When a neutral missing tellurium atom (VTe) (site 2 of 5) in La2Te5 in Cmcm (La-rich case, periodic cell with 28 atoms) is calculated with PET-OMAD-S (machine-learned potential) (remark: doubtful: it includes the strain energy of another functional's geometry), the formation energy is 0.35 eV. We ran DFT (PBEsol) on Hf5N4 (1 0 0) in I4/m (3.5 Å thick) and found that its surface energy is 2.38 J/m². We ran HSE06 hybrid DFT on Co2Pd2Ni5 (1 0 0) in C2/m (5.1 Å thick) and found that its density of states within about 0.2 eV of the Fermi level is 0.235 states/eV per atom, its spin polarisation near the Fermi level is -5.75 % and its largest spin moment on one atom is 2.484 μB. When LaAg4Zn8 in C2/m is calculated with BEEF-vdW, the density of states within about 0.4 eV of the Fermi level is 0.465 states/eV per atom. When NaLi3H12Si8O24 in P1 is calculated with MACE-MPA-0 (machine-learned potential), the bulk modulus is 34 GPa. When a neutral Al vacancy (site 4 of 5) in Ca2AgAl7 in P4mm (40-atom cell, from the pure elements) is calculated with DFT (PBEsol), the formation energy is 1.50 eV. We ran r2SCAN meta-GGA on HfSn2GeO8 in Immm and found that its lattice constant a is 6.265 Å, its lattice constant b is 6.629 Å, its lattice constant c is 6.671 Å, its density is 7.391 g/cm³, its mean distance to the nearest neighbour is 1.970 Å and its shortest distance between two atoms is 1.909 Å. We ran r2SCAN meta-GGA on sulfur incorporated on the selenium sublattice (SSe) in chalcopyrite copper aluminium diselenide (substitution level 1/16) and found that its substitution energy is -0.42 eV. We ran HSE12s on InAl2As3 (1 1 0) in Cmc21 (12.3 Å thick) (remark: doubtful: it includes the strain energy of another functional's geometry) and found that its surface energy is 0.64 J/m². We ran r2SCAN+D3(BJ) on Bi5SbTe9 in Cm and found that its electron effective mass is 0.13 electron masses. When TaSiC2 (0 1 0) in Cm (8.1 Å thick) is calculated with HSEsol, the density of states within about 0.2 eV of the Fermi level is 0.261 states/eV per atom. We ran PET-OMat-S (machine-learned potential) on a neutral missing gallium atom (VGa) (site 7 of 7) in Ga7PAs6 in R3m (42-atom cell, μi = μi(pure element)) and found that its formation energy is 2.93 eV. We ran DFT (PBEsol) on a (100) slab of ordered In0.25Ga0.75 (approximately 8 Å in thickness, {110}-oriented in the parent tetragonal frame, zinc in place of the outermost gallium) and found that its mean distance to the nearest neighbour is 2.844 Å, its height between the outermost atoms is 6.843 Å and its distance from a replaced site to the nearest atom of the rest of the film is 2.801 Å. We ran HSE12s+SOC on WTiO4 (1 1 0) in Pmc21 (7.2 Å thick) (remark: doubtful: this k-mesh is coarse for a metal) and found that its electron affinity is 3.93 eV. We ran r2SCAN meta-GGA on tin incorporated on the lead sublattice (SnPb) in Pb2TiNbO6 in P4/mmm (substitution level 1/8) and found that its density of states within about 0.4 eV of the Fermi level is 0.272 states/eV per atom. When Y2AuSi2 (1 0 0) in P4/mbm (10.2 Å thick) is calculated with DFT (PBEsol), the surface energy is 1.44 J/m².